Formula, Symmetry, System, Theory, Remark, Result
seventh transition state in the aqueous cleavage of the Si-N bond of Si(NH2)3-N(CH3)SiH3 (a cluster model of SiCN) by HF with H3O⁺, -, "3 further explicit waters, etchant at 1 mol/L, its parts already together, associative path; at this point: Si-N breaks", ωB97M-V/SMD//B3LYP-D4, -, Wiberg bond order between the central Si and the leaving N 0.12; intrinsic atomic orbital partial charge on the central silicon atom 1.82 e; net atomic charge of the leaving N from IAO population analysis -0.84 e
IrSi, "Pnma, orthorhombic", "substrate-free layer, 1.66 nm thick, parallel to the (101) plane, 24 atomic planes, Ir termination top and bottom, bulk-truncated d_12(Ir–Si) = 0.21 Å, 300 K, I ∥ [010]", r²SCAN, "not checked against measurements; magnetic here, unlike the bulk, perhaps spuriously; functionals differ widely on its moments", G_ball/W 13.3 G₀/nm; area-normalized ballistic conductance 0.618 ×10¹⁵ S/m²; ballistic G/A as a fraction of the bulk value 0.908; electrical conductivity normalized to the bulk value for the same constant relaxation time 0.741; ratio of majority-spin to total ballistic conductance 54 %
SiH2I2* → SiH2I* + I* step on Mo3Si(110) with Si termination and 5.9 I per nm² preadsorbed, -, surface cell area 1.35 nm², optB88-vdW//rev-vdW-DF2, "the same calculation in rev-vdW-DF2 missed its lab check on clean surfaces' barriers; only an estimate, as no saddle converged; it binds differently on the clean surface", "ΔE_a,app (covered − clean), with gas-phase reference states 2.84 eV"
B4 ZnO, -, "magnesium-for-zinc substitution adjacent to a copper-for-zinc substitution, charge +1, spin 1, about C1 symmetry, nucleus: Mg with 4 O at 1.95 to 1.97 Å, part of the defect, 3.29 Å from the atom with the most spin", PBEsol on HSE06 geometries, -, magnesium-25 quadrupole coupling constant eQV_zz/h 2.26 MHz; spin density integrated over the atom's Voronoi cell 0.000 electrons
amorphous In-Zn oxide (In:Zn = 2:1), -, "O atom (of a hydroxyl; neighbours In at 2.21 Å (which has 6 O), In at 2.23 Å (5 O); H at 0.986 Å; 0.99 Å from the defect) at an O vacancy holding two H (charge +2; as one H on metal and a hydroxyl; the missing O was bonded to 4 In; nearest metals In at 1.9 Å, In at 2.0 Å, In at 2.4 Å, In at 2.6 Å and In at 3.3 Å)", r2SCAN ΔSCF, "a learned potential made the glass; includes a lasting rearrangement of the glass; without the cell's charged background, about 0.2 eV higher per unit of positive charge", O 1s core-level binding energy shift relative to the O average in the defect-free film 1.26 eV
"Si in fcc Rh: grain-boundary diffusion, Σ9 (114)[1-10] symmetric tilt", -, -, RPBE, the same calculation in r2SCAN missed its lab check, E_m of the substitutional Si–Rh vacancy pair along [1-10] 0.98 eV; E_m of the substitutional Si–Rh vacancy pair along [22-1] 1.13 eV; diffusion barrier of the Si interstitial or interstitialcy along [1-10] 0.44 eV; diffusion barrier of the Si interstitial or interstitialcy along [22-1] 1.81 eV
scission of the Si-N bond of SiF3-N(SiH3)2 (a Si3N4 model cluster) by HF2⁻ in aqueous solution, -, "2 extra explicit H2O, [etchant] = 1 M, associative pathway", ωB97M-V/SMD//B3LYP-D4, this method missed its lab check; ωB97M-V's Si-N barriers are far below those from measured etch rates, ΔG‡ at 25 °C (maximum rise in G from the reactants or any prior minimum) 37.3 kJ/mol; lg(k/s⁻¹) per bond from Eyring theory at 25 °C and c(etchant) = 1 mol/L 6.3
wurtzite AlN, -, "zirconium-for-aluminum substitution adjacent to a carbon-for-nitrogen substitution, charge +1, spin 1/2, about C3v symmetry, nucleus: Al with 4 N at 1.89 Å, 4.26 Å from the atom with the most spin, mean of 6 alike", r2SCAN on HSE06 geometries, -, aluminum-27 nuclear quadrupole coupling eQV_zz/h 1.09 MHz; spin density integrated over the atom's Voronoi cell 0.002 electrons
amorphous GaZnO_x (Ga/Zn = 1/2), -, "O atom (neighbours Ga at 1.89 Å (which has 3 O), Ga at 1.89 Å (5 O), Zn at 1.96 Å (4 O); 3.18 Å from the defect) at an O vacancy (charge 0; the missing O was bonded to 2 Ga and 1 Zn; nearest metals Zn at 1.5 Å, Ga at 1.9 Å, Ga at 2.4 Å, Ga at 2.9 Å and Zn at 3.2 Å)", HSE06 ΔSCF on r2SCAN geometries, not checked against measurements; a learned potential made the glass; includes a lasting rearrangement of the glass, O 1s core-level binding energy shift relative to the O average in the defect-free film -0.70 eV
reaction PtCl2(CO)2* → PtCl2(CO)* + CO* on Si-terminated PtSi(011) (axes b < a < c) precovered with 2.5 H per nm², -, surface cell area 1.58 nm², harmonic transition-state theory on optB88-vdW//rev-vdW-DF2, "the same calculation in rev-vdW-DF2 missed its lab check on clean surfaces' barriers; a lower path, on which other bonds change too, may exist; any barrier to entering the layer is left out; may be too fast, as any rise to the separated fragments isn't counted", "log10(reaction probability per collision from the gas) at 300 °C, site blocking by the layer ignored 0.0"
bare NiAl(110), -, "ordered monolayer of the phosphonic acid C6H2F5O3P (R-PO(OH)2 → RPO3H* + ½ H2, R = pentafluorophenyl)", rev-vdW-DF2, this kind of calculation missed its lab check, "molecular areal density of lowest energy per molecule (candidates 2.89, 3.46 and 4.33) 2.89 molecules/nm²"
gaseous FeF2(CO)3, -, name: tricarbonyldifluoroiron, G0W0@ωB97X-D3(BJ)//ωB97X-D3(BJ), not checked against measurements, "binding energy of the occupied level numbered 19 from the HOMO, degenerate sets counted once 17.0 eV; binding energy of the occupied level numbered 20 from the HOMO, degenerate sets counted once 17.6 eV; binding energy of the occupied level numbered 21 from the HOMO, degenerate sets counted once 18.0 eV; binding energy of the occupied level numbered 22 from the HOMO, degenerate sets counted once 20.6 eV; binding energy of the occupied level numbered 23 from the HOMO, degenerate sets counted once 33.7 eV; binding energy of the occupied level numbered 24 from the HOMO, degenerate sets counted once 36.8 eV"
Co(CO)3(NO) adsorbed on Al/Co-terminated CoAl(110) precovered with 17.6 Co per nm², -, 0.91 nm² cell, rev-vdW-DF2, it may split as it lands, net atoms-in-molecules (AIM) charge of the adsorbate -2.02 e; ΔΦ (after minus before adsorption) 0.48 eV; highest harmonic vibrational frequency of the adsorbate 2035 cm⁻¹
N on O's site in amorphous In-Ga-Zn oxide (In:Ga:Zn = 1:2:1), -, "at an O site originally bonded to Ga at 1.82 Å, Ga at 1.87 Å, In at 2.08 Å", DD-PBE0, "a learned potential made the glass; not checked against measurements, and a related check on crystals missed; one site in one model; includes a lasting rearrangement of the glass", charge-state transition level (1+/1-) under the CBM 1.41 eV
H at an interstitial site in amorphous In-Sc oxide (In:Sc = 5:1 at. ratio), -, "E_F − E_CBM = 0, Δμ = 0 with respect to ½H2", DD-PBE0, "a learned potential made the glass; not checked against measurements; some of its traps are shallow in r2SCAN, and may ionise in a larger cell", site-to-site variation (standard deviation) of ΔH_f for the defect with charge -1 0.47 eV
polar orthorhombic HfO2, "Pca21, orthorhombic", "oxygen vacancy defect adjacent to a lanthanum-for-hafnium substitution, charge 0, spin 1/2, on the O site with 3 Hf at a mean 2.10 Å, about C1 symmetry, nucleus: Hf with 7 O at 2.02 to 2.26 Å, 3.5 Å from the atom with the most spin", PBEsol on HSE06 geometries, the electron may be partly the host's own, spin density integrated over the atom's Voronoi cell 0.009 electrons
clean (110) surface of molybdenum, -, "gain peak (mostly the umbrella of CH3 bonded to C) in the infrared difference spectrum (after less before, reacting groups only, field normal to the surface, 20 cm-1 line width) of the step AlMe2(OiPr) → AlMe(OiPr)* + Me*, cell area 1.1 nm²", r2SCAN+rVV10, such values missed their lab check in r2SCAN+rVV10; the product may have lower forms, harmonic vibrational frequency 1393 cm⁻¹
vitreous SrTiO3, -, "reaction Sr-O + H2 → Sr-H + H-O of one molecule with one Sr-O bond, at a representative 2.48 Å Sr–O bond, with the attacked Sr coordinated by 6 O, and the leaving O by 1 Ti and 3 Sr at 99°, 110° and 149° to that bond", PBE0-D3(BJ) on r2SCAN+rVV10 geometries, "barely checked against measurements; a learned potential made the glass; other bonds change too; probably about 0.2 eV too low, to judge by coupled cluster on molecules; the search is unsure in glasses with a metal; reducing the cations instead may be far more favourable; the attacked bond doesn't fully break", transition state energy E_TS (referenced to the free gas and pristine glass) 1.79 eV; reaction barrier measured from the molecule's most stable state beside the bond 1.31 eV
dissociation of adsorbed HCHO into adsorbed CH2 and O on PF3-precovered Ir(111) (2.9 PF3 per nm²), -, surface cell area 1.03 nm², harmonic transition-state theory on RPBE//rev-vdW-DF2, any barrier to entering the layer is left out, "log10(reaction probability per collision from the gas) at 300 °C, site blocking by the layer ignored -12.0"
NiAl3, Pnma, "(001) surface, cementite-type structure, axes c < a < b, 19.0 Å slab, relaxed in the 1×1 cell, cut between atomic planes 1.10 Å apart, with Al outermost on both sides, for the Ni atom 0.79 Å below the outermost atom", r²SCAN, -, outward displacement from the ideal bulk position -0.14 Å; magnitude of the lateral shift from the unrelaxed bulk position 0.01 Å; Bader charge -3.60 e; shortest nickel-aluminum distance 2.34 Å
amorphous InGaO_x (In/Ga = 2/1), -, "12 O atoms (those within 4 Å of the defect) at an O vacancy (charge +2; the missing O was bonded to 2 In and 1 Ga; nearest metals Ga at 1.9 Å, In at 2.5 Å, In at 2.8 Å, In at 3.2 Å and In at 3.6 Å)", r²SCAN, "not checked against measurements; a learned potential made the glass; includes a lasting rearrangement of the glass; without the cell's charged background, about 0.2 eV higher per unit of positive charge", mean initial-state ΔE_B(O 1s) relative to the same atoms with no defect -0.09 eV
ligand-exchange reaction SiH(N(CH3)2)3 + AlCl3 → SiCl(N(CH3)2)3 + AlHCl2 in the gas phase, -, -, ωB97X-D3(BJ), -, r(Si–Cl) for the bond formed in the first product 2.09 Å; Si–Cl Mayer bond order in the first product (new bond) 1.10; Si Hirshfeld charge (first product) 0.44 e; length of the newly formed Al–H bond in the second product 1.56 Å; Mayer bond order between the newly bonded Al and H atoms in the second product 0.96; Al Hirshfeld charge (product 2) 0.54 e
Mn_4 cluster on the clean InP(110) surface, -, without surface reaction, r2SCAN+rVV10, this method missed its lab check; may include a change of the surface itself; an atom lies within the surface; rests on an intact structure that is metastable against reacting with the surface; its magnetic state differs between methods; the flat form isn't level, energy of the heaped or upright form relative to the flat-lying form -0.75 eV
quartz (SiO2), "P3221, trigonal", "potassium in an interstitial position adjacent to a carbon-for-oxygen substitution, charge +1, spin 1, about C1 symmetry, nucleus: K with 6 O at 2.43 to 2.85 Å and 1 C at 2.75 Å, part of the defect, 2.75 Å from the atom with the most spin", HSE06, the isotropic part lacks core polarization, isotropic ³⁹K hyperfine coupling a 6.38 MHz; b for ³⁹K (A∥ = a + 2b) 1.09 MHz
CCHCH2CHCCHCHCO adsorbed on Pt(111), -, -, RPBE//rev-vdW-DF2, the same calculation in rev-vdW-DF2 missed its lab check, "formation energy relative to CH4(g), H2O(g) and H2(g) 10.94 eV"
wurtzite GaN, -, "lithium in an interstitial position adjacent to an iron-for-gallium substitution, charge 0, spin 2, about Cs symmetry, nucleus: Ga with 4 N at 1.92 to 1.95 Å, 3.01 Å from the atom with the most spin", HSE06, the isotropic part lacks core polarization, isotropic hyperfine parameter a(⁶⁹Ga) 8.17 MHz; anisotropic part (A∥ − a_iso)/2 of the ⁶⁹Ga hyperfine interaction 0.77 MHz
oxidation of the Si–Ge bond in Si(GeH3)2(OH)-GeH3 (a cluster model of SiGe) by aqueous H2O2 in the presence of F⁻, -, "3 additional explicit solvent waters, etchant standard state 1 mol/L, etchant pieces together from the start, non-lowest alternative, multistep oxidation", ωB97M-V/SMD//B3LYP-D4, "this method missed its lab check; rough, as a constrained structure stands in for a saddle; ωB97M-V's barriers for Ge and SiGe are far above those from measured etch rates", ΔG‡ at 25 °C (maximum rise in G from the reactants or any prior minimum) 79.7 kJ/mol
sphalerite-type Al0.67Sc0.33N with 8.33% Ti occupancy of the cation sites and 8.33% C occupancy of the anion sites, -, "cell and ions relaxed to zero stress, single Al28Sc16Ti4C4N44 SQS cell", r2SCAN+rVV10, -, crystal volume per cation-sublattice site 23.76 Å3
4H-SiC, P63mc, "Mg on Si's site next to N on C's site, 4H polytype, charge +1, spin 1, on the hexagonal site of C and the quasi-cubic site of Si, about Cs symmetry, nucleus: Mg with 1 N at 2.04 Å and 3 C at 2.13 to 2.14 Å, part of the defect, 2.13 Å from the atom with the most spin", DD-PBE0 on HSE06 geometries, the isotropic part lacks core polarization, ²⁵Mg Fermi contact term a_iso 8.65 MHz; ²⁵Mg axial hyperfine parameter b (A∥ = a + 2b) 1.63 MHz
cubic Y2O3, Ia-3, "Ca on Y's site next to Ca on Y's site, charge -1, spin 1/2, on the Y site with 6 O at a mean 2.28 Å and the Y site with 6 O at a mean 2.28 Å, about C1 symmetry, nucleus: O with 3 Y at 2.24 to 2.27 Å and 1 Ca at 2.38 Å, 2.98 Å from the atom with the most spin", HSE06, this charge is never the stable one, ¹⁷O hyperfine coupling (A_xx + A_yy + A_zz)/3 -5.08 MHz; anisotropic ¹⁷O hyperfine coupling constant b (A∥ = a + 2b) -6.44 MHz; ¹⁷O C_Q -1.51 MHz; η_EFG 0.40; spin density integrated over the atom's Voronoi cell 0.036 electrons; s-orbital spin population in the atom's PAW sphere 0.001 electrons
reaction NiCp2(g) + HCHO(g) → Ni(s) + 2 CpH(g) + CO(g), -, -, RPBE//rev-vdW-DF2, "this method missed its lab check, putting depositions too far uphill", "electronic energy change of the reaction, ΔE -0.60 eV; Gibbs free energy of reaction at 200 °C and 1 bar partial pressure of each gas -1.35 eV; Gibbs free energy of reaction at 300 °C and 1 bar partial pressure of each gas -1.50 eV; Gibbs free energy of reaction at 400 °C and 1 bar partial pressure of each gas -1.64 eV"
hexagonal BN, -, "silicon-for-boron substitution adjacent to boron on the nitrogen site, at the measured lattice, charge 0, spin 1/2, about Cs symmetry, nucleus: B with 2 N at 1.45 to 1.46 Å and 1 B at 1.61 Å, 1.61 Å from the atom with the most spin, mean of 2 alike", PBEsol on HSE06 geometries, -, isotropic ¹¹B hyperfine coupling constant -14.2 MHz; ¹¹B anisotropic hyperfine constant b (A∥ = a + 2b) 3.22 MHz; C_Q(¹¹B) 3.97 MHz; spin density integrated over the atom's Voronoi cell 0.060 electrons